Crystal; Symmetry; Method; Result
L12 AuCu3; Pm-3m, No. 221; r²SCAN; CIELAB a* − b* -10
GaCaC3; P6/mmm, No. 191; phonons alone in PBEsol, at 300 K; electron mean free path λ (300 K) 15.2 nm